{"formula": "Si(OSiH3)2(OH)-NHSiH3 + OH⁻ reaction in water (Si–N cleavage, silicon oxynitride cluster model)", "case": "microsolvated by 3 extra waters, 1 mol/L etchant, associative route", "xc": "ωB97M-V/C-PCM//B3LYP-D4", "remark": "this method missed its lab check", "free energy of the pre-reaction complex with respect to the isolated reactants at 25 °C [kJ mol⁻¹]": -8.8, "ΔG at 25 °C from the separated reactants to the first transition state (Si–O bond formation with hydrogen transfer) [kJ mol⁻¹]": 33.1, "Gibbs energy change from the separated reactants to the first intermediate (adduct) at 25 °C [kJ mol⁻¹]": -7.6, "ΔG of TS2 vs. separated reactants (H transfer, 25 °C) [kJ mol⁻¹]": 34.8, "Gibbs energy ΔG of the 2nd intermediate (addition complex) relative to the infinitely separated reactants at 25 °C [kJ mol⁻¹]": 29.0, "Gibbs free energy change from the separated reactants to the product complex at 25 °C [kJ mol⁻¹]": -44.5}
{"formula": "wurtzite-type AlN with neodymium substituted on 16.7% of the cation sites", "case": "fully relaxed, single Al40Nd8N48 SQS", "xc": "r²SCAN+rVV10", "volumetric mass density [g/cm3]": 4.297, "effective polar phonon frequency perpendicular to c [cm-1]": 561, "effective polar phonon frequency parallel to c [cm-1]": 506}
{"formula": "clean (-111)-oriented monoclinic HfO2 surface", "case": "C atom (in CHO2; bonded to H and 2 O) of reacted HCOOH (split into CHO2 (on Hf) and H (on O)), at a coverage of 0.76/nm²", "xc": "HSE06 ΔSCF on r²SCAN+rVV10 geometries", "remark": "not checked against measurements; other products may be lower; less sure, as electrons probably drifted into a level that the hole pulls down", "shift in carbon 1s binding energy from that of carbon bonded to H and 2 O in HCOOH vapour [eV]": -1.43}
{"formula": "O adatom on free-standing penta-PdSe2 monolayer", "xc": "HSE06", "remark": "depends on the cell's size; the carrier is lower when delocalised; such values missed their lab check", "transition level ε(0/+) measured from the VBM [eV]": -0.47, "transition level ε(0/+) measured down from the CBM [eV]": 2.68, "Fermi-level position of the +1/0 charge-state transition, with the vacuum level as zero [eV]": -6.44}
{"formula": "bare rutile SnO2(110)", "case": "etch step Cl2(g) → Cl (on 1 O) + Cl (on 1 Sn) (Cl2 breaking its Cl-Cl bond), 1.29 nm² cell", "xc": "HSE06-D3(BJ)//r²SCAN+rVV10", "remark": "not checked against measurements; sensitive to the slab's thickness", "E(TS) − E(adsorbed reactants) [eV]": 0.22, "transition-state energy relative to the separated reactants [eV]": -0.50, "reverse activation barrier [eV]": 0.94}
{"formula": "dissociation of HCS into CS and H in the gas phase", "xc": "ωB97M-V//ωB97X-D3(BJ)", "remark": "not checked against measurements", "energy required to break the bond at T = 0 K [eV]": 2.15}
{"formula": "amorphous In-Ga-Zn oxide (In:Ga:Zn = 4:1:1)", "case": "O atom (bonded to 2 In and 1 Ga; 2.92 Å from the defect) at interstitial H (charge -1; as a hydroxyl; nearest metals Zn at 2.3 Å, Ga at 2.5 Å, In at 2.5 Å, Zn at 2.7 Å and Ga at 2.8 Å)", "xc": "r²SCAN", "remark": "such values missed their lab check; a learned potential made the glass; it may ionize in a larger cell; metals trap two of the electrons, and in HSE06 such forms are almost never as stable as charge +1", "NQCC C_Q for ¹⁷O [MHz]": 4.63, "asymmetry ηQ of the quadrupole coupling tensor": 0.57}
{"formula": "a-Ga2O3", "case": "O atom (bonded to 4 Ga; 2.74 Å from the defect) at an O vacancy holding two H (charge +2; as one H on metal and a hydroxyl; the missing O was bonded to 3 Ga; nearest metals Ga at 1.8 Å, Ga at 1.9 Å, Ga at 2.2 Å, Ga at 2.8 Å and Ga at 2.9 Å)", "xc": "HSE06 on r²SCAN geometries", "remark": "such values missed their lab check; a learned potential made the glass", "NQCC C_Q for ¹⁷O [MHz]": 3.72}
{"formula": "Pb2ZrTiO6", "sg": "R3m", "case": "La on Ti's site", "xc": "HSE06", "remark": "this charge state isn't settled", "minimum La–O interatomic distance in charge state +3 [Å]": 2.22, "La displacement from the ideal lattice site, charge state +3 [Å]": 0.18, "minimum La–O interatomic distance in charge state -1 [Å]": 2.24, "La displacement from the ideal lattice site, charge state -1 [Å]": 0.07}
{"formula": "gaseous XeF4⁻", "case": "doublet, anion of: xenon tetrafluoride", "xc": "ωB97X-D3(BJ)", "length of the shortest bond between central Xe and ligand F [Å]": 1.981, "center-to-ligand d_max(Xe–F) [Å]": 2.330, "smallest fluorine–xenon–fluorine angle [deg]": 86, "maximum F-Xe-F angle [deg]": 180}
{"formula": "fluorinated (0001)-oriented alpha-phase Al2O3, fluorine areal density 15.3×10¹⁴ cm⁻²", "case": "ligand transfer F* + AlCl(CH3)2 → Cl* + AlF(CH3)2, which hands Cl to a top Al atom (originally bonded to 3 O and 3 F; already with 1 Cl in place of as many F), A = 1.37 nm² per surface cell", "xc": "r²SCAN+rVV10", "remark": "this method missed its lab check on barriers; a lower path may exist; a surface atom is also pulled from its site; the product has a lower form", "effective barrier including desorption, defined as the largest rise from any state to a later state [eV]": 2.58}
{"formula": "clean (0001) surface of hexagonal La2O3", "case": "N atom (in C2H6N; bonded to 2 C, and to 2 La of the surface) of the adsorbed product of the step Hf(NMe2)4 → Hf(NMe2)3* + NMe2*, at a coverage of 0.83/nm²", "xc": "PBEsol ΔSCF on r²SCAN+rVV10 geometries", "remark": "its lab check passed, but had no case like this; the product may have lower forms; a little less sure, as it converged slowly", "nitrogen 1s ionisation energy referred to the adsorbate-free surface's vacuum level after calibration against a single measured line [eV]": 402.01}
{"formula": "electron-impact dissociative attachment of GaCl2Br gas forming GaCl2 and Br⁻", "xc": "PBE0-D3(BJ)//ωB97X-D3(BJ)", "remark": "not checked against measurements", "0 K thermochemical threshold energy [eV]": 0.25}
{"formula": "neutral Cr atom interacting with a neutral Cu atom in vacuum", "case": "lowest-energy state found, zero impact parameter, as a function of c.m. collision energy", "xc": "scalar-relativistic Hartree-Fock", "remark": "not checked against measurements", "classical turning point at 1000 eV [Å]": 0.520, "classical turning point at 3000 eV [Å]": 0.3649}
{"formula": "dissociative attachment of a free electron to HfF2(NH3) (gas phase, products HfF(NH3)⁻ and F)", "xc": "B2GP-PLYP-D3(BJ)//ωB97X-D3(BJ)", "remark": "not checked against measurements; the spin-orbit correction may lower a closed shell slightly too much; a ground state's spin is unsure", "0 K thermochemical threshold energy [eV]": 6.59}
{"formula": "neutral Mn atom interacting with a neutral Pd atom in vacuum", "case": "lowest unrestricted SCF solution located", "xc": "scalar-relativistic r²SCAN", "excess of α over β electrons at an interatomic distance of 0.25 Å": 3, "excess of α over β electrons at an interatomic distance of 0.3 Å": 1, "excess of α over β electrons at an interatomic distance of 0.35 Å": 3, "excess of α over β electrons at an interatomic distance of 0.4 Å": 3, "excess of α over β electrons at an interatomic distance of 0.45 Å": 3, "excess of α over β electrons at an interatomic distance of 0.5 Å": 3}
{"formula": "NH2* → NH* + H* on N-precovered, Si-terminated tetragonal MoSi2(112) (9.7 N/nm²)", "case": "lateral cell area: 1.24 nm²", "xc": "RPBE//rev-vdW-DF2", "remark": "the surface itself rearranges; the layer rearranges into a lower form than its reference; the layer has a lower arrangement that the search missed; the barrier may be too high, as the path starts above the reactants' lowest state; may include a further rebuilding of the surface; the barrier may be too low, as DFT didn't follow the whole path", "Ea of the reverse step, with the products adsorbed apart as the reference [eV]": 2.52}
{"formula": "gas-phase reaction Ru(dmp)2 → Ru(dmp) + dmp", "case": "dmp: 3-dimethylaminopropyl", "xc": "a collision-limit estimate on ωB97M(2)//PBE0-D3(BJ)", "remark": "not checked against measurements; far from the other functionals; a ground state's spin is unsure", "log₁₀ of the upper-bound high-pressure-limit rate coefficient in s⁻¹ at 200 °C": -22.8, "log₁₀ of the upper-bound high-pressure-limit rate coefficient in s⁻¹ at 300 °C": -14.8, "log₁₀ of the upper-bound high-pressure-limit rate coefficient in s⁻¹ at 400 °C": -9.3}
{"formula": "clean InP(110)", "case": "reaction Ga (adatom) + In (top layer) → Ga (top layer) + In (adatom) (an adatom's exchange into the top layer), 1.47 nm² cell", "xc": "r²SCAN+rVV10", "remark": "not checked against measurements", "reaction energy, E(products) − E(reactants) [eV]": -0.47, "ΔEr (product at best site found) [eV]": -0.57}
{"formula": "amorphous InGaZnO4 quenched at 270 K/ps", "case": "O atom (bonded to 1 In, 1 Ga and 2 Zn; 3.55 Å from the defect) at an O vacancy holding one H (charge +1; as H on metal; the missing O was bonded to 1 In, 1 Ga and 2 Zn; nearest metals Ga at 1.9 Å, Zn at 2.4 Å, Zn at 2.5 Å, In at 2.8 Å and Ga at 3.3 Å)", "xc": "r²SCAN", "remark": "not checked against measurements; a learned potential made the glass; without the cell's charged background, about 0.2 eV higher per unit of positive charge; with the core hole its sign may differ", "ΔEB(O 1s, initial state) with respect to the pristine-film O average [eV]": 0.37, "initial-state ΔBE(O 1s) vs. the same atom without the defect [eV]": 0.10}
{"formula": "Pca2_1 Hf0.5Zr0.5O2:Ge with 3.12% Ge on the cation sublattice and 1.56% uncompensated O vacancies on the O sublattice", "case": "stress-free, single Zr16Hf15GeO63 special quasirandom structure, collective polarization reversal through the Pbcm intermediate with oxygen crossing the cation planes", "xc": "r²SCAN", "remark": "the same calculation in r2SCAN+rVV10 missed its lab check; real films switch at far lower fields", "Ec,int from the path's maximum slope, forward direction [MV/cm]": 15.4, "theoretical intrinsic coercivity from the steepest slope of the polarization-reversal path, backward [MV/cm]": 15.4}
{"formula": "Si(100)-p(2×2) (clean, buckled dimers)", "case": "Cl atom (bonded to Si of the surface) of reacted SiCl2 (split into ClSi (on Si) and Cl (on Si)), at a coverage of 0.85/nm²", "xc": "HSE06 ΔSCF on r²SCAN+rVV10 geometries", "remark": "its lab check passed, but had no case like this; other products may be lower", "chlorine 2p3/2 ionisation energy referred to the adsorbate-free surface's vacuum level after calibration against a single measured line [eV]": 203.98}
{"formula": "aqueous reaction H3PO4 + [Si(OH)3(OGa(OH)3)]⁻ → [P(O)(OH)2(OGa(OH)3)]⁻ + Si(OH)4", "case": "solutes in molecular (undissociated) form, 1 M in pure water, implicit solvation only", "xc": "DLPNO-CCSD(T)/CBS//B3LYP-D4 plus ωB97M-V/SMD solvation", "remark": "checked against only a few measurements", "reaction Gibbs energy ΔrG at 25 °C [kJ mol⁻¹]": -35.7}
{"formula": "β-N4Si3", "case": "complex of oxygen at the nitrogen position and magnesium at the silicon position, charge 0, spin 1/2, on the N site with 3 Si at a mean 1.74 Å, about C1 symmetry, nucleus: N with 3 Si at 1.74 to 1.76 Å, 2.79 Å from the atom with the most spin", "xc": "HSE06", "¹⁴N Fermi contact hyperfine constant [MHz]": 7.00, "¹⁴N dipolar HFCC A_dip (A∥ = A_iso + 2A_dip) [MHz]": 4.57, "e²Qq/h (¹⁴N) [MHz]": -1.56, "asymmetry of the EFG tensor": 0.17, "spin density integrated over the atom's Voronoi cell [electrons]": 0.079, "PAW-sphere s spin population of the atom [electrons]": 0.003}
{"formula": "added V atom in a-Ta4N5", "case": "starting positions at the largest voids, after relaxation, mean over sites", "xc": "r²SCAN", "remark": "this method missed its lab check; a learned potential made the glass; the electronic state varies in some hops; the glass settled further at some sites; single hops understate the barrier to diffusion", "lowest barrier for a single hop [eV]": 1.21, "saddle-point energy of the lowest-barrier hop relative to bulk V [eV]": 0.84}
{"formula": "tetragonal (P42/nmc) ZrO2", "case": "clamped to the polar phase's (111) plane at +1% biaxial strain, in its own lowest orientation", "xc": "r²SCAN+rVV10", "mean Bader net atomic charge on zirconium [e]": 2.70, "mean Bader net atomic charge on oxygen [e]": -1.35}
{"formula": "FSG dielectric (SiOF) with [F] = 7 at.% (Si36F8O68)", "case": "one H2 molecule, site of lowest insertion energy in one supercell, nearest atom of the unperturbed glass 3.13 Å from its center, tightest contact H–O 2.97 Å", "xc": "r²SCAN on r²SCAN+rVV10 geometries", "remark": "not checked against measurements; the glass is a bond-switching model", "gas insertion energy E_ins (w.r.t. the free gas, negative for binding) [eV]": -0.04}
{"formula": "Al3Ni2", "sg": "P-3m1, #164", "case": "C_i migration, at the top of the highest barrier on the 3D diffusion pathway, 2 Ni and 3 Al neighboring C", "xc": "r²SCAN", "remark": "rough, from a coarse k-mesh", "defect relaxation volume [Å3]": 11.4}
{"formula": "rock-salt BeO", "case": "stress-free, space group Fm-3m", "xc": "r²SCAN+rVV10", "remark": "not checked against measurements; the rock-salt cell is probably only metastable; the structure is a saddle, not a minimum", "fractional contribution of oxygen to the valence band edge": 0.97, "Be character of the CBM": 0.64, "O character of the CBM": 0.36}
{"formula": "Ti in place of Hf at the 180° domain wall on (100) in polar orthorhombic (Pca21) HfO2", "case": "with the tetragonal pattern kept and the polar layers in register, charge 0, defect at (0, 0, 0) of the non-polar parent's cell, one defect per 51 Å² of wall, wall moving with oxygen staying in its cation tetrahedron", "xc": "r²SCAN on r²SCAN+rVV10 geometries", "remark": "not checked against measurements; the fixed cell favours places midway through a step; depends on the cell's width", "ΔE‡ of the domain-wall step through the defect, easier direction [eV]": 0.320, "domain-wall step barrier through the defect, harder direction [eV]": 0.320, "Ea for domain-wall motion past the defect (overall, easy direction) [eV]": 0.432, "overall activation energy for the domain wall to cross the defect, harder direction [eV]": 0.434}
{"formula": "dissociative electron ionisation of isolated Fe(C2H4)(CO)3 (products: Fe(C2H4)(CO)2, CO⁺, 2 e⁻)", "xc": "r²SCAN-D4//ωB97X-D3(BJ)", "remark": "not checked against measurements; a ground state's spin is unsure", "0 K thermochemical threshold energy [eV]": 15.47}
{"formula": "B-O5Ta2", "case": "aluminum at the tantalum position", "xc": "HSE06", "remark": "a further charge may be stable", "upper limit of the stable charge-state range [e]": 0.00, "lowest stable charge state q [e]": -2}